an isolated pair of neutral Fe and Cu atoms, lowest electronic state found, classical scattering by the repulsive part of the potential, by centre-of-mass energy
functional: scalar-relativistic PBE0
remark: not checked against measurements
MTCS at 100 eV: 3.28 Å²
MTCS at 300 eV: 2.01 Å²
MTCS at 1000 eV: 1.07 Å²
MTCS at 3000 eV: 0.566 Å²